DFT results

r²SCAN predicts that Ho2NiSi3 (P6/mmm) has a D_calc of 7.24 g cm⁻³, an energy relative to competing phases of -16 meV atom⁻¹ and a DOS at E_F of 0.35 per eV per atom.
RPBE gives the (10-14) surface of Fe2Co3Ga (P-3m1) a γ_surf of 1.94 J m-2.
r2SCAN+rVV10 predicts that tetragonal Ga₃MgCe (I4̄m2) has a D_calc of 6.09 g cm⁻³, an energy relative to competing phases of 2 meV atom⁻¹, a cohesive energy (E_coh) of 3.56 eV/atom and a DOS at E_F of 0.47 per eV per atom.
r2SCAN+rVV10 gives a (110) slab of tetragonal CuCeRbTe₄ (P4/nmm) (remark: perhaps lowered by a distortion) a γ_surf of 0.50 J m-2.
r²SCAN gives orthorhombic GaCa₃As₃ (Pnma) a r2SCAN high-frequency relative permittivity of 9.46.
r2SCAN+rVV10 gives a (001) slab of tetragonal HfBa₂S₄ (I4/mmm) an ionization potential (IP) of 4.71 eV.
r²SCAN predicts that a dilute Cd solute in orthorhombic FeTiGe₂ (Pbam) has an enthalpy of solution of Cd of 0.78 eV, a dissolution energy of cadmium at saturation of 0.78 eV and a V(cell with one Cd solute) − V(pristine cell) of 6.1 Å³.
r2SCAN+rVV10 predicts that trigonal AlGeTe₃ (P3̄1m) has a calculated direct gap E_g^dir of 1.48 eV.